Computed values

Q: What does isotropic Eliashberg theory in r2SCAN give for YZr2N3 (space group P4/nmm, #129) (spin-orbit: if heavy)?
A: The superconducting Tc within the isotropic approximation to Eliashberg theory is 11.5 K.

Task: estimate the Eliashberg theory (on r2SCAN's linear response, with PBEsol's spin-orbit correction) result for Ta2Nb6O (space group I4/mmm) (spin-orbit: if heavy).
Answer: superconducting Tc within the isotropic approximation to Eliashberg theory 2.0 K, anisotropic Eliashberg Tc (r2SCAN, with any spin-orbit correction) 2.2 K, electron-phonon coupling constant λ 0.55, α²F-weighted log-average phonon energy from r2SCAN, including any correction for SOC 16.7 meV, r2SCAN electronic specific heat coefficient γ, including any spin-orbit correction 27.03 mJ/(mol K²) and r2SCAN London penetration depth λL in the clean limit, including any SOC correction 50 nm